DFT results

rhombohedral OsW₃Zr₂ in R3̄m, rhombohedral, (112̄3) surface by r²SCAN => surface formation energy 3.01 J/m2
monoclinic NbO(PO4) in P21/c, (100) surface by r²SCAN => surface formation energy 1.04 J/m2
orthorhombic Ta₃Sc₂Ge₄ in Pnma, orthorhombic, (111) surface by r²SCAN => surface formation energy 1.88 J/m2
LiPd2Al3 in P-3m1, (01-12) surface by r²SCAN => surface formation energy 1.18 J/m2
orthorhombic WScC₂ in Pnma, orthorhombic, (001) surface by r²SCAN => surface formation energy 2.35 J/m2
Cs2TlAgCl6 in Fm-3m, (221) surface by r²SCAN+rVV10 => surface formation energy 0.36 J/m2
Ta24Os5Ir3 in Im-3, (211) surface by GGA-PBEsol => surface formation energy 3.26 J/m2
hexagonal Be₄Zr₂H₃ in P6/mmm, hexagonal, (303̄1) surface by r²SCAN => surface formation energy 2.06 J/m2